Computed values

Na2ScSbSe3S in Pm by DFT (PBEsol) → average high-frequency dielectric constant 9.185, direction-averaged n(0) 3.031
tetragonal magnesium mercury zinc selenide (Mg2HgZnSe4) in I-42m, no. 121 by DFT (PBEsol) (remark: doubtful) → average high-frequency dielectric constant 6.875, direction-averaged n(0) 2.622
tetragonal Zr2HfSiO8 in I-4, no. 82 by DFT (PBEsol) → average high-frequency dielectric constant 4.926, direction-averaged n(0) 2.219, refractive index difference n_e − n_o -0.066
hexagonal barium tin oxide (BaSn3O4) in P-62c, no. 190 by DFT (PBEsol) → average high-frequency dielectric constant 6.404, direction-averaged n(0) 2.531
orthorhombic magnesium phosphide (MgP2) in Pna21, no. 33 by DFT (PBEsol) → average high-frequency dielectric constant 7.844, direction-averaged n(0) 2.801
cubic beryllium zinc sulfide (BeZn3S4) in P-43m, no. 215 by DFT (PBEsol) → average high-frequency dielectric constant 5.888, direction-averaged n(0) 2.427, refractive index difference n_e − n_o 0.000
monoclinic H2MgHgO2F2 in Pm, no. 6 by DFT (PBEsol) → average high-frequency dielectric constant 3.283, direction-averaged n(0) 1.812
MgCu2SiS2Te2 in Fmm2 by DFT (PBEsol) (remark: doubtful) → average high-frequency dielectric constant 9.114, direction-averaged n(0) 3.019